[rev-vdW-DF2//r²SCAN+rVV10] benzene adsorbed on bare α-MoO3(010), molecular adsorption, coverage 0.77 nm⁻²: binding energy to the surface (negative if bound) = -0.27 eV
[r2SCAN meta-GGA] monoclinic HfO2 (P21/c), Si on Hf's site next to interstitial F, charge -1, C1 symmetry, atom: the defect's Si, with 1 F, 3 O and 1 Hf as neighbours: largest eigenvalue of the on-site force-constant matrix (all other atoms held fixed) = 63.5 eV/Å², on-site IFC (intermediate axis, other atoms fixed) = 52.9 eV/Å², on-site force constant along the softest direction (all other atoms fixed) = 41.7 eV/Å²
[r²SCAN+rVV10] wz-ZnO with a cation-site Be concentration of 4.17%, fully relaxed, single Zn46Be2O48 SQS, single domain (remark: not checked against measurements): piezoelectric coefficient e33 = 1.31 C/m², piezoelectric coefficient e31 = -0.66 C/m², piezoelectric coefficient e15 = -0.52 C/m², piezoelectric modulus e31,f of a laterally clamped film = -1.33 C/m²
[r²SCAN+rVV10] bare (0001) face of ruthenium, reaction Ru(EtCp)2 → C14H17Ru* + H* (by C-H scission; Ru(EtCp)2 = bis(ethylcyclopentadienyl)ruthenium) at a full inhibitor layer of C6H6 (bound by C6H6 → C6H6*; 2.5 per nm²), surface cell area 1.57 nm² (remark: includes a rearrangement of the surface; the inhibitors move aside, over an unknown barrier): reacting C-H distance at the transition state = 1.53 Å, reacting H-Ru distance at the transition state = 1.62 Å, reacting C-Ru distance at the transition state = 2.12 Å
[PBEsol + Landauer transport] Mo bicrystal (bcc) with C interstitial at its asymmetric Σ27 (1 -4 1)/(-11 -4 5) boundary, 35.4°, site ranked 7 of 67 by stability with a machine-learned interatomic potential (1 = most stable), 0.79 solute atoms/nm² (remark: the same calculation in r2SCAN missed its lab check on pure metals' clean boundaries): change in specific resistance relative to the clean grain boundary = 0.039 fΩ m², RA product = 0.948 fΩ m², electron reflection coefficient R (mean), (1 -4 1) side incidence = 54.7 %, electron reflection coefficient R (mean), (-11 -4 5) side incidence = 54.1 %, ballistic Landauer conductance per unit area = 0.5742 ×10¹⁵ S/m²
[PBE0-D3(BJ)/SMD//B3LYP-D4] cleavage by aqueous HCl of the Hf–N bond in a Hf(OH)3-NH2 cluster modeling the oxidized surface of hafnium nitride, 3 more waters included explicitly, 1 mol dm⁻³ etchant with its components already associated, metal first takes up the new ligand (remark: this method missed its lab check; includes the metal's uptake of water; the metal may hold too few waters): Gibbs free energy of the reactant complex relative to the separated reactants at 25 °C = -151.4 kJ/mol, Gibbs free energy of the first transition state (Hf-Cl bond formation) relative to the separated reactants at 25 °C = -106.8 kJ/mol, G(intermediate) − G(separated reactants) at 25 °C (bond intact, new non-aqua ligand on the metal) = -147.5 kJ/mol, ΔG(TS2, Hf–N cleavage + H transfer) vs. separated reactants at 25 °C = -93.6 kJ/mol, relative Gibbs energy of the post-reaction complex (25 °C, separated reactants as zero) = -145.4 kJ/mol
[CCSD(T)//ωB97X-D3(BJ)] gas-phase DEA channel GaF2(OH) + e⁻ → GaF2⁻ + OH (remark: not checked against measurements): thermochemical threshold at 0 K = 1.45 eV
[RPBE ΔSCF on r²SCAN+rVV10 geometries] Ir(111)-(2×2) with 0.25 ML of O in fcc sites, surface Ir atom (bonded to 9 Ir, and to Br of the adsorbate; 1.2 Å below the adsorbate-free surface's top heavy atom) beside intact adsorbed Br2, 0.98 nm⁻² coverage (remark: at best metastable, as a reacted form is lower): Ir 4f7/2 binding energy (referenced to the Fermi level, calibrated to one measured line) = 60.48 eV, Ir 4f7/2 CLS relative to the substrate component = -0.33 eV
[r²SCAN+rVV10] Ru(EtCp)2 adsorbed on fluorinated wurtzite ZnO(10-10), with 11.9 F per nm², molecular adsorption, coverage 0.50 nm⁻² (remark: the surface is metastable, as it has a lower form; a bond of the surface opens): adsorption-induced deformation energy of the surface = 1.62 eV, molecular deformation energy on adsorption = 0.39 eV, interaction energy (E_int) of the distorted fragments, adsorbate and surface = -3.73 eV, nonlocal vdW term of the adsorption energy = -0.67 eV
[r²SCAN with semicore states] reduced-density amorphous InGaZnO4 (ρ = 5.24 g cm⁻³), O atom (bonded to 2 Ga and 1 Zn at 1.88 to 1.98 Å), pristine structure from quench run 2 (remark: such values missed their lab check; a learned potential made the glass): ¹⁷O NMR quadrupolar coupling parameter C_Q = 5.30 MHz
[r²SCAN+rVV10] free-standing (011) slab of polar orthorhombic (Pca21) ZrO2 with 8 cation layers, polar axis along c, 5 H2O adsorbed on each surface per 38 Å² cell (remark: not checked against measurements): interlayer relaxation between cation layers 1 and 2 relative to the bulk (numbered from the positive polar surface) = -8.7 %, interlayer relaxation between cation layers 2 and 3 relative to the bulk (numbered from the positive polar surface) = 3.7 %, interlayer relaxation between cation layers 3 and 4 relative to the bulk (numbered from the positive polar surface) = 0.1 %, interlayer relaxation between cation layers 4 and 5 relative to the bulk (numbered from the positive polar surface) = 1.5 %, interlayer relaxation between cation layers 5 and 6 relative to the bulk (numbered from the positive polar surface) = 0.5 %, interlayer relaxation between cation layers 6 and 7 relative to the bulk (numbered from the positive polar surface) = -0.8 %
[r²SCAN+rVV10] Pca2₁ Hf0.5Zr0.5O2 with 9.38% Sr on cation sites, compensated by vacancies on 4.69% of O sites, 0 GPa, Zr15Hf14Sr3O61 quasirandom supercell, single configuration (remark: not checked against measurements): mean electronic dielectric constant = 4.69